DFT results

| crystal | system | theory | remark | result |
|---|---|---|---|---|
| H_i in low-density a-InGaZnO4 (ρ = 4.75 g/cm³) | mean over samples, Fermi level at the conduction band minimum, against ½H2 | HISS | a learned potential made the glass; the activation energy is too high, to judge by measurements | lowest formation energy plus long-range migration barrier (charge +1) 0.97 eV |
| H_i defect in amorphous In-Ga-Zn oxide, cation ratio In:Ga:Zn = 1:2:1 | 171-atom sample no. 6, Fermi level at the conduction band minimum, against ½H2 | HSE | a learned potential made the glass; the activation energy is too high, to judge by measurements | lowest formation energy plus long-range migration barrier (charge +1) 0.51 eV |
| H_i defect in amorphous In-Ga-Zn oxide, cation ratio In:Ga:Zn = 1:4:1 | mean over samples, Fermi level at the conduction band minimum, against ½H2 | HISS | a learned potential made the glass; the activation energy is too high, to judge by measurements | lowest formation energy plus long-range migration barrier (charge +1) 1.17 eV |
| O vacancy in amorphous In–Ga–Zn–O with a cation ratio In:Ga:Zn of 2:1:1 | 171-atom sample no. 6, Fermi level at the conduction band minimum, against ½O2 | HISS | a learned potential made the glass; not checked against measurements | lowest formation energy plus long-range migration barrier (charge +2) 4.09 eV |
| H_i defect in amorphous In-Ga-Zn oxide, cation ratio In:Ga:Zn = 3:2:1 | 174-atom sample no. 1, Fermi level at the conduction band minimum, against ½H2 | HSE | a learned potential made the glass; the activation energy is too high, to judge by measurements | lowest formation energy plus long-range migration barrier (charge +1) 0.13 eV |
| oxygen vacancy in amorphous gallium–zinc oxide (Ga:Zn atomic ratio 1:5) | 150-atom sample no. 4, Fermi level at the conduction band minimum, against ½O2 | r²SCAN | a learned potential made the glass; not checked against measurements | lowest formation energy plus long-range migration barrier (charge +2) 4.11 eV |
| an O vacancy in amorphous In-Ga-Zn oxide (In:Ga:Zn = 10:1:1) | 177-atom sample no. 1, Fermi level at the conduction band minimum, against ½O2 | DD-PBE0 | a learned potential made the glass; not checked against measurements | lowest formation energy plus long-range migration barrier (charge +2) 3.42 eV |
| oxygen vacancy in amorphous indium–zinc oxide (In:Zn atomic ratio 1:5) | 150-atom sample no. 4, Fermi level at the conduction band minimum, against ½O2 | HSE06 (relaxed in HSE06) | a learned potential made the glass; not checked against measurements; the highest saddle's energy is only estimated | lowest formation energy plus long-range migration barrier (charge +2) 2.98 eV |